HgAu2S2 (P212121) by hybrid DFT (HSE06) → calculated Eg^dir 1.62 eV
KMn2FeS4 (C2/m) by DFT (r2SCAN) → calculated Eg^dir 1.38 eV
CsBaP (P4/nmm) by DFT (r2SCAN) → calculated Eg^dir 1.41 eV
MgMn2MoO6 (R3) by hybrid DFT (HSE06) → calculated Eg^dir 1.79 eV
Li9Ag3Bi4 (P-43m) by hybrid DFT (HSE06) → calculated Eg^dir 0.14 eV
Sr3BiMnF5 (P4/nmm) by DFT (r2SCAN) → calculated Eg^dir 0.98 eV
KAgCl2 (I41/amd) by hybrid DFT (HSE06) → calculated Eg^dir 4.74 eV
BeGa2S4 (I-4) by hybrid DFT (HSE06) → calculated Eg^dir 3.90 eV
Sr2Bi2Sn3I10 (R3m) by hybrid DFT (HSE06) → calculated Eg^dir 0.42 eV
hexagonal Rb2GeF6 (P63mc) by hybrid DFT (HSE06) → calculated Eg^dir 8.73 eV
Ba2LaOsO6 (R-3) by PBE0 → calculated Eg^dir 3.06 eV, mass per unit volume 7.41 g cm⁻³
LiNbO3-type FeScO3 (R3c) by r2SCAN+U → calculated Eg^dir 3.03 eV